[PBEsol] TaMn4Os [F-43m]: bulk modulus = 319 GPa
[HSE06] Ca3Mg3Ag5Au [Cm]: calculated electronic band gap = 0.00 eV
[r2SCAN] LaAuGa6 [P4/mmm], +2% (100) biaxial strain, out-of-plane dimension fixed (remark: without LO-TO splitting): ω_max(Γ) = 232 cm^-1
[r2SCAN] C54 titanium disilicide [Fddd], (010) biaxial strain, ε = +1%: maximum first-shell bond length around titanium = 2.775 Å, εzz (z normal to the (010) plane) = -0.128 %
[HSE06] InNbF6 [Fm-3m] (remark: without LO-TO splitting): ω_max(Γ) = 682 cm^-1
[HSE06] Sc2AlHg [Fm-3m] (remark: without LO-TO splitting): ω_max(Γ) = 261 cm^-1
[r²SCANh] Cs4BaSr3Bi4 [I-42m], +1.6% (001) biaxial strain, out-of-plane dimension fixed: calculated minimum direct energy gap = 1.458 eV
[PBEsol+DMFT] SrHfNb2O8 [P-3m1], in the SrHfV2O8 lattice: calculated electronic band gap = 5.43 eV
[rVV10] AlB2-type HfB2 [P6/mmm], +2% uniaxial strain along [1-100]: D(E) averaged from about 0.2 eV below to about 0.2 eV above EF = 0.098 states/eV per atom, E(ε) − E(0) = 6.608 meV atom⁻¹, longitudinal stress in uniaxial tension (+) or compression (−) = 10.43 GPa
[PBEsol] CeAu2Cd [Fm-3m]: calculated electronic band gap = 0.00 eV
[GFN1-xTB (tight binding)] GeSi5C5Sn [P3m1], (0001) biaxial strain, ε = +1.6%: cell volume per atom = 13.4 A^3/atom
[HSE06] La2Cu [I4/mcm]: D(E) averaged from about 0.2 eV below to about 0.2 eV above EF = 1.032 states/eV per atom, Voigt–Reuss–Hill shear modulus = 5.24 GPa, E_Hill = 14.96 GPa, C11 = 54.16 GPa, C12 = 37.73 GPa, C13 = 31.14 GPa
[PBEsol] PtNi2Zn [I-4m2]: calculated electronic band gap = 0.00 eV
[r²SCAN+SOC] Pt3Ir3GeSi2 [P-62m]: D(E) averaged from about 0.2 eV below to about 0.2 eV above EF = 0.653 states/eV per atom
[PET-OMat-S (machine-learned potential)] PdNi2Ge4 [R-3m], (0001) biaxial strain, ε = +4.5%: E(ε) − E(0) = 38.23 meV atom⁻¹, mean in-plane normal stress in the tension-positive convention = 7.799 GPa
[rSCAN] TiOs2Sn [Fm-3m]: cell volume per atom = 15.6 A^3/atom
[PBEsol] ordered Zn0.2Cd0.8Se [I-4]: harmonic mean of the directional hole effective masses = 0.150 m_e, Voigt–Reuss–Hill shear modulus = 17.53 GPa, E_Hill = 47.47 GPa, C11 = 73.17 GPa, C12 = 42.06 GPa
[PBEsol] Mg3Hg4S5Se2 [R3m]: C33 = 84.38 GPa, C44 = 13.17 GPa, Poisson's ratio (Hill) = 0.372, longitudinal wave speed cL in a polycrystal = 3.684 km s⁻¹, polycrystalline transverse sound velocity = 1.663 km s⁻¹, elastic Debye temperature θD = 190.6 K
[AM05] Co2NiSn2 [R3m]: D(E) averaged from about 0.2 eV below to about 0.2 eV above EF = 0.734 states/eV per atom
[r2SCAN] caesium lead chloride [R-3c]: calculated minimum direct energy gap = 2.663 eV
[PBEsol] AgY2 [P4/mmm], in the MgY2 lattice: out-of-plane (c-axis) ρλ product = 41.23 10⁻¹⁶ Ω m²
[HSE06] Li2SnN2 [P-3m1]: calculated minimum direct energy gap = 3.585 eV
[PBEsol] ordered Al0.5Ga0.5O [Cc]: calculated electronic band gap = 2.35 eV
[r2SCAN] Ti2Ni2GeSi [P4mm]: formation energy per atom = -0.72 eV/atom